Q: What does r2SCAN meta-GGA give for interstitial F at the coincidence interface of B20 CoSi(001) with bcc Ta(110) (one solute atom per 1.15 nm², matched at 6:15 surface cells, rotated by 1°, Ta strained by 2.7% and -3.2%) (remark: not checked against measurements; an idealized interface, with no sites tried inside the Ta; r2SCAN probably overstates its magnetism; may not be fully relaxed; the host has moments that may be an artifact; the interface was relaxed in a higher electronic state)?
A: The segregation energy from an interstitial site in bulk CoSi (negative if bound) (most stable site) is -4.80 eV.